According to HISS, interstitial hydrogen near the interface of SiO2 with Si0.75Ge0.25(001) pseudomorphically strained to Si (8.3 Å deep in Si0.75Ge0.25 (interface 1), coordination 1 Ge + 1 Si in charge state +1, 1 Si in charge state -1) (remark: one site in one model; a metastable level in HSE06; the same calculation in HSE06 missed its lab check) has an energy of the +1/0 transition level relative to the valence-band edge of Si0.75Ge0.25 of 0.90 eV and an energy of the 0/-1 transition level relative to the valence-band edge of Si0.75Ge0.25 of 0.52 eV.
At the r2SCAN level, V_Si near the fully strained Si0.75Ge0.25/Si(001) heterointerface (4.8 Å from the interface 1 plane, in Si0.75Ge0.25, coordinated to 4 Si) (remark: one site in one model; one charge is only metastable; the defect moves or rebonds away from this site; includes a wider rearrangement of the stack; the same calculation in HSE06 missed its lab check) shows an energy of the +2/0 transition level relative to the valence-band edge of Si0.75Ge0.25 of -0.26 eV and an energy of the +1/0 transition level relative to the valence-band edge of Si0.75Ge0.25 of -0.26 eV.